Simulation summary

HSE06 (VASP, on a learned potential's structure) predicts that Si migration along the Si²⁺–O–Si⁴⁺ path at the Si(001)/SiO2 interface (model A, across-type path 19, Si–O–Si angle 144°) has a ΔEf referenced to the same atom in the Si crystal of 4.17 eV and an energy difference for the hop (final minus initial) of -0.0277 eV. PET-MAD (a learned potential) gives P hopping along Si¹⁺-Si³⁺-O at a thick Si(001)/SiO2 interface, model C (entry 16: Si-Si 2.36 Å, Si-O-Si 139°) a ΔEf referenced to the same atom in the Si crystal of 2.26 eV and an energy difference for the hop (final minus initial) of 2.41 eV. HSE06 (VASP, on relaxed structures, arrangements: 3) gives C hopping along C(for Si²⁺)-O-Si²⁺ at a Si(001)/SiO2 interface, model A (across 7: Si-O-Si 138°) at -3.5% strain a ΔEf referenced to the same atom in the Si crystal of -0.29 eV and an energy difference for the hop (final minus initial) of 2.94 eV. HSE06 gives Si migration along the O–Ge–O path (Ge substituting for Si⁴⁺) at the Si(110)/SiO2 interface under -0.1% strain (model A, around site 8, Si–O–Si angles of 129° and 153°) a ΔEf referenced to the same atom in the Si crystal of 2.31 eV and an energy difference for the hop (final minus initial) of 0.118 eV. PET-MAD (a learned potential) predicts that the elementary diffusion step of germanium along O–Si(IV)–O at the SiO2/Si(110) interface with -0.1% applied strain (model A, around site 21, Si–O–Si bridge angles 141° and 117°) has a ΔEf referenced to the same atom in the Si crystal of 4.69 eV and a diffusion barrier of 0.207 eV. r²SCAN (CP2K, relaxed) predicts that N hopping along O-Si⁴⁺-O in amorphous SiO2, model A (around 79: Si-O-Si 137° and 138°) has a ΔEf referenced to the same atom in the Si crystal of 3.00 eV and an energy difference for the hop (final minus initial) of -0.147 eV. PET-MAD (a learned potential) gives O hopping along Si²⁺-O-Si⁴⁺ at a Si(001)/SiO2 interface, model A (across 15: Si-O-Si 142°) a ΔEf referenced to the same atom in the Si crystal of 4.48 eV and an energy difference for the hop (final minus initial) of 0.000244 eV. HSE06 (VASP, on relaxed structures) gives P hopping along Ge(for Si²⁺)-O-Si³⁺ at a Si(001)/SiO2 interface, model B (across 19: Si-O-Si 148°) at -1.2% strain a ΔEf referenced to the same atom in the Si crystal of 4.65 eV and an energy difference for the hop (final minus initial) of -2.59 eV.